Hg2Zn2S3Se in P3m1, No. 156 by GLLB-SC => electron band mass 0.09 m0
aluminum indium gallium oxide (AlIn2GaO6) in R3, No. 146 by PBE => bulk modulus 178 GPa